Calculated properties

Formula & Symmetry & System & Theory & Remark & Result \\
\hline
amorphous HfO2/amorphous In2O3 heterostructure & - & In atom (bonded to 5 O at 2.09 to 2.19 Å; 2.6 Å from the defect's centre; 2.4 Å into the amorphous In2O3 from the interface) at an O vacancy with added 2 H (charge +4; 2.1 Å into the amorphous In2O3 from the interface) in a stack & HSE06 ΔSCF & atoms' shifts narrowly missed their lab check; one small model of the interface; the passivant doesn't stay bonded at the defect & ΔBE(In 3d) vs. the interior mean of defect-free amorphous In2O3 0.31 eV \\
Ir(111), with a quarter layer of O in fcc hollows (2×2) & - & C atom (bonded to F and 2 C, and to Ir of the surface; one of 2 alike) of intact adsorbed hexafluorobutadiene, coverage 0.98 per nm² & r2SCAN ΔSCF on r2SCAN+rVV10 geometries & not checked against measurements; at best metastable, as a reacted form is lower; a bond of the surface opens & core-level C 1s binding-energy shift (relative to C bonded to 2 C and F in gaseous C4F6, after adding the adsorbate-free surface's work function) -2.22 eV; initial-state part of the C 1s shift (relative to C bonded to 2 C and F in gaseous C4F6, after adding the adsorbate-free surface's work function) 0.94 eV; final-state (screening) part of the C 1s shift (relative to C bonded to 2 C and F in gaseous C4F6, after adding the adsorbate-free surface's work function) -3.16 eV \\
As dangling bond (backed by two Ga and one As) near the interface of Al2O3 on As-terminated GaAs(001) & - & 1.2 Å into the GaAs from interface 1, the upper As-terminated (001) face of GaAs against Al2O3, total charge +1, reaction: As-H + H in a bond of the channel → bare As + H2 & r2SCAN + transition-state theory with a kT/h prefactor & one path at one site in one model; a route with other bond changes is lower; the bonds that change differ from those named; not checked against measurements & log₁₀ of the forward reaction rate (s⁻¹) including zero-point energy at 125 °C -10.9; log₁₀ of the forward reaction rate (s⁻¹) including zero-point energy at 400 °C -0.9 \\
single Ru adatom on W(110) with 0.25 ML Mn substituted into the top layer & - & - & DFT (PBEsol) & the same calculation in r2SCAN+rVV10 missed its lab check on metal adatoms; the added element's arrangement is assumed & adsorption energy relative to the free atom (negative = bound) -7.562 eV \\
a-InGaZnO4 (cooling rate 3 K/ps) & - & In atom (bonded to 6 O; 3.94 Å from the defect) at an O vacancy (charge 0; the missing O was bonded to 2 In and 1 Ga; nearest metals Ga at 1.6 Å, In at 1.8 Å, In at 2.4 Å, Ga at 3.3 Å and Zn at 3.4 Å) & r2SCAN meta-GGA & not checked against measurements; a learned potential made the glass; with the core hole its sign may differ & In 1s XPS binding energy shift (initial-state approximation) referenced to the mean of all In sites in the defect-free film 0.19 eV; In 1s BE shift (initial state only, same atom, defective minus pristine) -0.06 eV \\
reaction Ru(tmm)(CO)3(g) + 4 SiHCl3(g) → RuSi(s) + 3 SiCl4(g) + 2 C2H2(g) + 3 CO(g) + 3 H2(g) & - & tmm: trimethylenemethane & CCSD(T) with measured sublimation enthalpies and rev-vdW-DF2's formation energy of the solid & - & 298 K reaction enthalpy 4.07 eV \\
C & Fd-3m & O on C's site, charge +2, no free-carrier scattering, 1e20 defects/cm³ & r2SCAN + T-matrix and Boltzmann transport & this method missed its lab check on dopants that give free carriers & κ_lat at 300 K with boundary scattering (L = 20 nm) 66.4 W/mK; κ_lat at 300 K with boundary scattering (L = 100 nm) 193 W/mK; κ_lat at 300 K with boundary scattering (L = 1000 nm) 398 W/mK \\
CCCCC* dissociation into CCCC* and C* on the Al/Rh-terminated RhAl(110) surface & - & - & harmonic transition-state theory on RPBE//rev-vdW-DF2 & - & base-10 logarithm of the forward reaction rate constant in s⁻¹ at 200 °C -12.6; base-10 logarithm of the forward reaction rate constant in s⁻¹ at 300 °C -8.2; base-10 logarithm of the forward reaction rate constant in s⁻¹ at 400 °C -5.2; log10 k_b (s⁻¹ per site, unit coverages) at 300 °C 2.5 \\
tetragonal (P42/nmc) HfO2 co-doped with La on 6.25% and Si on 3.12% of the cation sites, with compensating vacancies on 1.56% of the O sites & - & 0 GPa, Hf29La2SiO63 quasirandom supercell, single configuration & r2SCAN+rVV10 & not checked against measurements; the tetragonal cell is distorted, and is tetragonal only on average & shortest cell edge in the pseudocubic setting 5.082 angstrom; intermediate pseudocubic lattice parameter 5.108 angstrom; longest pseudocubic lattice constant 5.177 angstrom \\
amorphous In-Zn oxide (In:Zn = 1:3) & - & Zn atom (bonded to 4 O and 1 H; to 4 O without the defect; 1.72 Å from the defect) at interstitial H (charge -1; as H on metal; nearest metals Zn at 1.7 Å, Zn at 1.7 Å, In at 2.6 Å, Zn at 2.8 Å and Zn at 3.0 Å) & r2SCAN meta-GGA & such values missed their lab check; a learned potential made the glass; usually not the lowest form at this charge; includes a lasting rearrangement of the glass & C_Q(⁶⁷Zn) -9.7 MHz; EFG asymmetry parameter η 0.70 \\
1,3-dimethylimidazol-2-ylidene adsorbed on Co(0001), with a full layer of H in fcc hollows & - & coverage 1.19 per nm², intact & vdW-DF2 & at best metastable, as a reacted form is lower in r2SCAN+rVV10; a bond of the surface opens & shortest adsorbate–surface C–Co distance 2.04 angstrom \\
gas-phase ion-pair process e⁻ + PH2(NH2) → PH2⁺ + NH2⁻ + e⁻ & - & - & ωB97M-V//ωB97X-D3(BJ) & not checked against measurements & thermochemical threshold E_th(0 K) 12.28 eV \\